1. the reaction Al(CH3)2Cl* → Al(CH3)2* + Cl* on Al/Sc-terminated Al3Sc(111) precovered with 4.3 N(CH3)2 per nm², 1.16 nm² cell: rev-vdW-DF2 (remark: the barrier may be far too high, as the path may not begin at the reactant's lowest pose; the surface itself rearranges; the layer rearranges into a higher form than its reference, and a lower one may exist; a lower path, on which other bonds change too, may exist) Al-Cl bond length in the transition state (breaking bond) 2.84 Å, rigid-slab imaginary frequency at the first-order saddle point, given as a positive number 37 cm-1, Q_ads^TS (Bader, net) -0.18 e, ΔE_ZPE‡ for the forward reaction -0.01 eV